First-principles data

* amorphous InGaZnO4 with a low mass density of 5.24 g cm⁻³, Zn atom (bonded to 4 O; to 3 O without the defect; 2.66 Å from the defect) at interstitial H (charge +1; as a hydroxyl; nearest metals Zn at 2.7 Å, Zn at 2.7 Å, Zn at 2.7 Å, Zn at 3.5 Å and In at 3.8 Å): HSE06 on r2SCAN geometries (remark: such values missed their lab check; a learned potential made the glass) ⁶⁷Zn NMR quadrupolar coupling parameter C_Q -45.1 MHz
* amorphous ternary oxide containing indium and zinc in a mole ratio of 1 to 3, Zn atom (bonded to 4 O; 2.75 Å from the defect) at an O vacancy holding two H (charge +2; as one H on metal and a hydroxyl; the missing O was bonded to 3 In and 1 Zn; nearest metals Zn at 2.1 Å, In at 2.1 Å, In at 2.2 Å, In at 2.7 Å and Zn at 2.8 Å): HSE06 on r2SCAN geometries (remark: such values missed their lab check; a learned potential made the glass) ⁶⁷Zn NMR quadrupolar coupling parameter C_Q 16.6 MHz
* amorphous In-Ga-Zn oxide (In:Ga:Zn = 5:1:6), Zn atom (bonded to 5 O; to 4 O without the defect; 3.27 Å from the defect) at interstitial H (charge -1; as a hydroxyl; nearest metals Zn at 2.4 Å, Zn at 2.5 Å, In at 2.5 Å, Zn at 2.5 Å and In at 2.9 Å): r2SCAN meta-GGA (remark: such values missed their lab check; a learned potential made the glass; metals trap two of the electrons, and in HSE06 such forms are almost never as stable as charge +1; includes a lasting rearrangement of the glass) ⁶⁷Zn NMR quadrupolar coupling parameter C_Q -18.2 MHz, quadrupolar asymmetry 0.68
* In-Ga-Zn oxide (amorphous, 1:1:4 metal atomic ratio), Zn atom (bonded to 4 O; 3.73 Å from the defect) at an O vacancy (charge +2; the missing O was bonded to 1 Ga and 3 Zn; nearest metals Zn at 1.8 Å, Zn at 2.3 Å, Zn at 2.3 Å, Ga at 2.3 Å and Ga at 3.2 Å): LAK on r2SCAN geometries (remark: such values missed their lab check; a learned potential made the glass; includes a lasting rearrangement of the glass; the sign means little, as η is near 1) ⁶⁷Zn NMR quadrupolar coupling parameter C_Q -21.7 MHz
* In-Ga-Zn oxide (amorphous, 1:1:2 metal atomic ratio), Zn atom (bonded to 4 O; 2.83 Å from the defect) at interstitial H (charge +1; as a hydroxyl; nearest metals Ga at 2.4 Å, Zn at 2.6 Å, Zn at 2.8 Å, Ga at 2.8 Å and In at 3.0 Å): LAK on r2SCAN geometries (remark: such values missed their lab check; a learned potential made the glass) ⁶⁷Zn NMR quadrupolar coupling parameter C_Q 20.0 MHz
* In-Ga-Zn oxide (amorphous, 1:3:6 metal atomic ratio), Zn atom (bonded to 5 O at 1.93 to 2.20 Å), defect-free, quenched sample 1: r2SCAN meta-GGA (remark: such values missed their lab check; a learned potential made the glass) ⁶⁷Zn NMR quadrupolar coupling parameter C_Q -12.1 MHz, quadrupolar asymmetry 0.40
* amorphous Ga-Zn oxide (Ga:Zn = 1:5), Zn atom (bonded to 4 O at 1.90 to 2.01 Å) (the higher in coupling of 2 such), defect-free, quenched sample 2: LAK on r2SCAN geometries (remark: such values missed their lab check; a learned potential made the glass) ⁶⁷Zn NMR quadrupolar coupling parameter C_Q -12.7 MHz